First-principles data

At the HSE06 level, a vacancy of Ca next to interstitial F in CaF2 in Fm-3m (in its lowest form at each charge) (remark: not checked against measurements) shows an ε(-/0) − Ev of 1.42 eV, a linear pressure coefficient of ε(0/-1) − E_VBM of 22 meV/GPa and a rate of change with pressure of EC − ET for the (0/-1) level of 54 meV/GPa. According to r2SCAN with HSE06 band edges, the point defect Si_i in ordered In0.25Al0.75As in P-43m, cubic (chemically ordered alloy) (remark: a lower state may be missing) has an ε(0/2+) − Ev of 0.99 eV and an Ec − ε(0/2+) of 1.16 eV. According to r²SCAN, the Ge_Al-Ge_Al complex in alpha-Al2O3 in R-3c, rhombohedral (lowest formation energy configuration for each q) (remark: the pair may not be bound; its two charges lie on unlike sites or axes; not checked against measurements) has an ε(2-/0) − Ev of 5.26 eV, a linear pressure coefficient of ε(0/-2) − E_VBM of 37 meV/GPa and a rate of change with pressure of EC − ET for the (0/-2) level of 13 meV/GPa. According to DD-r2SCAN, the B_Si-Al_Si complex in diamond cubic Si in Fd-3m, cubic (net magnetization 0 μB (q = 0), 1 μB (q = -1)) has an ε(-/0) − Ev of 0.08 eV and an Ec − ε(-/0) of 1.06 eV. According to DD-r2SCAN, Mg on In's site next to a vacancy of In in bixbyite In2O3 in Ia-3 (in its lowest form at each charge) (remark: not checked against measurements) has an ε(-/0) − Ev of 1.97 eV, a linear pressure coefficient of ε(0/-1) − E_VBM of -13 meV/GPa and a rate of change with pressure of EC − ET for the (0/-1) level of 49 meV/GPa. According to DD-RSH-CAM, the point defect Pt_i in rutile F2Mg (remark: a lower state may be missing; spin-orbit coupling matters here, and is left out; less sure for a partly filled d or f shell; the host's gap may be too wide; this method missed its lab check) has an ε(2-/0) − Ev of 11.02 eV and an Ec − ε(2-/0) of 3.19 eV. According to HSE06, the point defect N_Se in antimonselite (Sb2Se3) (4c Wyckoff site, 3 Sb neighbors, mean distance 2.87 Å) (remark: not checked against measurements) has an ε(-/+) − Ev of 0.40 eV and an Ec − ε(-/+) of 1.04 eV. At the DD-RSH-CAM level, the point defect C_i in ordered ZnSe0.25S0.75 in P-43m, cubic (chemically ordered alloy) (remark: a lower state may be missing; this method missed its lab check) shows an ε(0/+) − Ev of 1.55 eV, an Ec − ε(0/+) of 2.16 eV, an ε(-/0) − Ev of 2.83 eV and an Ec − ε(-/0) of 0.88 eV. According to DD-r2SCAN, the point defect Os_Al in 2H-AlN (net magnetization 0 μB (q = +1), 1 μB (q = 0)) has an ε(0/+) − Ev of 3.62 eV and an Ec − ε(0/+) of 3.03 eV. At the DD-r2SCAN level, the Mg_Sc-Mg_Sc complex in cubic O3Sc2 (lowest formation energy configuration for each q) (remark: the pair may not be bound; not checked against measurements) shows an ε(2-/0) − Ev of 1.80 eV, a linear pressure coefficient of ε(0/-2) − E_VBM of 5 meV/GPa and a rate of change with pressure of EC − ET for the (0/-2) level of 3 meV/GPa. According to DD-r2SCAN, the V_C-O_C complex in diamond (C) (net magnetization 2 μB (q = 0), 3 μB (q = -1)) (remark: the spin is unsure) has an ε(-/0) − Ev of 2.91 eV and an Ec − ε(-/0) of 2.67 eV. According to DD-RSH-CAM, the point defect Sn_Cd in ordered Mg0.75Cd0.25Te in P-43m, cubic (chemically ordered alloy) (remark: spin-orbit coupling matters here, and is left out) has an ε(+/2+) − Ev of 1.19 eV, an Ec − ε(+/2+) of 2.17 eV, an ε(0/+) − Ev of 1.60 eV, an Ec − ε(0/+) of 1.76 eV, an ε(-/0) − Ev of 3.23 eV and an Ec − ε(-/0) of 0.12 eV. At the r2SCAN+rVV10 with HSE06 band edges level, the point defect Cl_i in BiSbTe3 in P2/m, monoclinic (chemically ordered alloy) (remark: an unsure finite-size correction; a lower state may be missing; spin-orbit coupling matters here, and is left out; this method missed its lab check) shows an ε(-/+) − Ev of 0.22 eV and an Ec − ε(-/+) of 0.39 eV. According to HSE06, the point defect N_O in sinoite (N2OSi2) (total spin moment of 2 μB in the +1 charge state and 1 μB in the 0 charge state, with a metastable structure in the 0 charge state) has an ε(0/+) − Ev of 0.33 eV and an Ec − ε(0/+) of 6.26 eV. According to DD-RSH-CAM, the point defect P_Te in cubic CdTe (remark: spin-orbit coupling matters here, and is left out; may be too deep; a charge may not be stable; a less sure level; this method missed its lab check) has an ε(0/+) − Ev of 0.06 eV and an Ec − ε(0/+) of 1.90 eV. According to DD-RSH-CAM, the point defect Ir_Al in ordered In0.75Al0.25As in P-43m, cubic (chemically ordered alloy) (remark: spin-orbit coupling matters here, and is left out; less sure for a partly filled d or f shell) has an ε(0/+) − Ev of 0.64 eV, an Ec − ε(0/+) of 0.52 eV, an ε(-/0) − Ev of 0.89 eV and an Ec − ε(-/0) of 0.26 eV.